First-principles data

[r²SCAN ΔSCF on r²SCAN+rVV10 geometries] hydroxylated wurtzite ZnO(0001), with 5.6 bridging OH per nm², surface Zn atom (bonded to 3 O, and to N of the adsorbate; 1.2 Å below the adsorbate-free surface's top heavy atom; one of 2 alike) beside the adsorbed product of the step O-H* + Hf(NMe2)4 → O-Hf(NMe2)3* + HNMe2, coverage 0.92 per nm² (remark: its lab check passed, but had no case like this; the slab has an unscreened polarization field; the slab's own field lowers the top's lines by roughly 0.2 eV against the substrate's; its calibration, in a metal, may not carry over; the product may have lower forms): E_B(Zn 2p3/2) (adsorbate-free surface E_vac = 0, calibrated to one experimental line) = 1024.16 eV